DFT results

NbOCl₂ (C2, #5), gap: G0W0, wavelength: 589, thickness: 500 by r²SCAN+rVV10 => computed Kane energy of the transition across the least direct gap 0.00 eV
In₂PO₂N (Cmc2₁, #36) by DFT (r2SCAN) => computed Kane energy of the transition across the least direct gap 0.00 eV
3R-InSe, gap: HSE06, wavelength: 589, thickness: 500 by r²SCAN+rVV10 => computed Kane energy of the transition across the least direct gap 3.09 eV
WOCl₃ (Imm2, #44) by r²SCAN+D4 => computed Kane energy of the transition across the least direct gap 0.01 eV
TiOCl₂ (Immm, #71) by r²SCAN+D4 => computed Kane energy of the transition across the least direct gap 0.07 eV
Hf₃ZrO₄Se₄ (R3, #146) by DFT (r2SCAN) => computed Kane energy of the transition across the least direct gap 0.12 eV
LiCa3NbN4 (P-1), gap: HSE06, wavelength: 800, thickness: 500 by DFT (r2SCAN) => computed Kane energy of the transition across the least direct gap 0.53 eV
ZnAl2Se4 (Pmm2), gap: HSE06, wavelength: 589, thickness: 500 by DFT (r2SCAN) => computed Kane energy of the transition across the least direct gap 0.77 eV
Ba₃ZnMoO₇ (Cmcm, #63) by DFT (r2SCAN) => computed Kane energy of the transition across the least direct gap 0.00 eV
CsZnSb (P63/mmc) by r²SCAN+rVV10 => computed Kane energy of the transition across the least direct gap 9.26 eV, computed height of the onset of absorption above the band gap 0.17 eV
NaLiSi2C4 (P3m1) by r²SCAN+rVV10 => computed Kane energy of the transition across the least direct gap 5.48 eV
Tc₄O₁₁F₆ (P1̄, #2), gap: G0W0, wavelength: 589, thickness: 500 by r²SCAN+rVV10 => computed Kane energy of the transition across the least direct gap 0.03 eV